HSE06 on r2SCAN geometries run on Ga-Zn-O in the amorphous phase (Ga:Zn at. ratio 5:1), O atom (bonded to 3 Ga; 3.75 Å from the defect) at an O vacancy with one H 2.2 Å away (charge -1; as H on metal; the missing O was bonded to 2 Ga and 1 Zn; the metals nearest to the vacant site are Ga at 1.6 Å, Ga at 1.7 Å, Zn at 2.4 Å, Ga at 3.0 Å and Ga at 3.1 Å) (remark: such values missed their lab check; a learned potential made the glass; metals trap two of the electrons) finished: quadrupole coupling C_Q of ¹⁷O = 5.59 MHz
r²SCAN run on HfZrO₄ (Pc), Nᵢ, total magnetic moment 0 μB for q = +3 and 1 μB for q = +2, metastable configuration at q = +3 (remark: a lower electronic state was found; such energies were too low in their lab check) finished: vertical emission energy if radiative (electron capture at charge +3) = 2.77 eV
LAK ΔSCF on r2SCAN geometries run on In-Zn-O in the amorphous phase (In:Zn at. ratio 1:2), O atom (neighbours Zn at 1.94 Å (which has 4 O), Zn at 2.05 Å (5 O), In at 2.18 Å (5 O), In at 2.24 Å (6 O)), melt-quench model no. 5, without defects (remark: not checked against measurements; a learned potential made the glass) finished: core-level O 1s binding-energy shift (relative to its element's mean in the defect-free film) = -0.05 eV
PBEsol + Kubo-Greenwood run on cubic Mo (Im3̄m), Mn randomly substituted for Mo, concentration of 12.0 per 100 lattice sites, magnetic moments initialized parallel, no lattice vibrations, isotropic average (remark: functionals differ widely on it; from only two cells) finished: residual resistivity of one spin channel alone (spin parallel to the starting moments) = 80 μΩ cm, residual resistivity of one spin channel alone (spin antiparallel to the starting moments) = 7.6 μΩ cm
RPBE//r2SCAN+rVV10 run on hydroxylated α-Al₂O₃(11̄02) with surface densities of 4.1 nm⁻² terminal OH and 4.1 nm⁻² bridging OH, etch step *Al + *OH + HCl(g) → *Al-Cl + H2O(g) (HCl turning OH into H2O), periodic slab with a lateral area of 1.22 nm² (remark: not checked against measurements; a better way to the gas may need less) finished: desorption energy of the gaseous product = 0.92 eV
r²SCAN run on Zr4Al3 (P6/mmm), interstitial C next to a vacancy of Al, in a hole beside the vacant site (remark: not checked against measurements) finished: formation energy relative to that of off-center C on Al's site = -0.14 eV, formation energy relative to that of C's most stable site (extreme Zr-rich limit, where a native defect costs no energy) = 0.56 eV, formation energy relative to that of C's most stable site (extreme Al-rich limit, where a native defect costs no energy) = 2.34 eV, formation energy relative to that of C's most stable site (chemical potentials midway between their two extremes) = 1.45 eV
RPBE//rev-vdW-DF2 run on surface reaction AlI₄* → AlI₃* + I* over θ-CuAl₂(101) (Al/Cu termination) finished: activation barrier from the adsorbed reactant = 0.34 eV
r²SCAN run on polar orthorhombic (Pca21) HfO2 with Ca on 6.25% of the cation sites and W on 6.25% of the cation sites, stress-free, one quasi-random Hf28Ca2W2O64 cell, uniform polarization reversal with the polar and spacer layers swapping roles (remark: the same calculation in r2SCAN+rVV10 missed its lab check; another path to the same state is lower; real films switch at far lower fields) finished: intrinsic coercive field from the path's steepest slope (forward) = 15.1 MV/cm, intrinsic coercive field from the path's steepest slope (backward) = 15.2 MV/cm
r²SCAN run on trigonal Ni₂Al₃ (P3̄m1), vacancy-assisted vanadium migration, substitutional on the Ni site, paired with V_Ni finished: Bader charge of V (at the transition state) = 0.21 e, magnetic moment of V (at the transition state) = 1.90 μB, relaxation volume (at the transition state) = 8.9 Å³, shortest V-Al distance (at the transition state) = 2.53 Å, shortest V-Ni distance (at the transition state) = 2.69 Å
PBEsol on HSE06 geometries run on zinc-blende GaAs (F4̄3m), (B_{Ga} + V_{Ga}) complex, charge -1, spin 1, about Cs symmetry, nucleus: As with 1 B at 2.16 Å and 3 Ga at 2.49 Å, 3.56 Å from the atom with the most spin finished: quadrupole coupling eQVzz/h of ⁷⁵As = 24.1 MHz, net spin on the atom (in its Voronoi cell) = 0.025 electrons
GGA-PBEsol run on α-cristobalite SiO2(101) with 4.9 single silanols per nm², band of the bend of OH bonded to Al (mixed with the motion of the slab's own bonds; the lower in wavenumber of 2 such; one mode per cell) at the reacting site before the step Al-O-H* + HfCl4 → Al-O-HfCl3* + HCl (earlier: AlMe3 monomer binds at O-H and loses Me as CH4, then H2O replaces the grafted group's Me with OH, releasing CH4 (twice)), 1.6 nm² cell (remark: not checked against measurements; less sure, as it couples to atoms that were held) finished: infrared intensity (per cell, field normal to the surface) = 0.1 km/mol
optB86b-vdW on r2SCAN geometries run on tetragonal Ta (P4₂/mnm), Cr_{Ta}, lowest-energy inequivalent site finished: magnetic moment of Cr = 0 μB
r2SCAN ΔSCF on r2SCAN+rVV10 geometries run on hydroxylated monoclinic HfO₂(001) surface (7.6 bridging OH/nm²), surface Hf atom (bonded to 6 O, and to O of the adsorbate; 1.1 Å below the adsorbate-free surface's top heavy atom) beside intact adsorbed H2O, surface concentration Γ = 0.95 nm⁻² (remark: its lab check passed, but had no case like this; its calibration, in a metal, may not carry over; less sure for a transition metal in a compound) finished: core-level Hf 4f7/2 binding energy (from the vacuum level of the adsorbate-free surface, calibrated to one measured line) = 21.50 eV
r²SCAN run on amorphous 1:3:2 indium-gallium-zinc oxide, Ga atom (with a share of the trapped electrons; neighbours O at 1.87, 1.92 and 1.93 Å; nearest metal Ga at 2.50 Å; 1.6 Å from the defect) at an O vacancy with one H 2.2 Å away (charge -1; as H on metal; the missing O was bonded to 3 Ga; the metals nearest to the vacant site are Ga at 1.6 Å, Ga at 1.6 Å, Ga at 2.5 Å, Ga at 3.2 Å and Ga at 3.3 Å) (remark: a learned potential made the glass; metals trap two of the electrons, and in HSE06 such forms are almost never as stable as charge +1) finished: gain of s electrons in the atom's sphere (relative to the same atom without the defect) = 0.11
r2SCAN+rVV10 run on clean ZnO(101̄0) surface (wurtzite, B4), reaction SiH2(NEt2)2 → SiH2(NEt2)* + NEt2* (dissociative adsorption), 1.34 nm² slab cell (remark: this method missed its lab check on barriers; a higher saddle may lie on the way; crowded by its periodic images; the saddle may be that of another motion) finished: activation barrier (from the adsorbed state) = 1.09 eV, transition-state energy (relative to the separated reactants) = -2.04 eV, reverse barrier = 0.01 eV
HSE06 run on Si interstitial near the SiO₂/Si₃N₄ interface, located 2.4 Å from interface 1 within a-Si₃N₄, at q = +2 bonded to 2 N + 1 O + 1 Si, at q = -2 bonded to 2 N + 1 Si (remark: one site in one model; shallow levels aren't counted; includes a wider rearrangement of the stack; the defect moves or rebonds away from this site; its depth differs with its charge) finished: stable charge with the Fermi level at the VBM of amorphous Si3N4 = 2 e, stable charge with the Fermi level at the CBM of amorphous Si3N4 = -2 e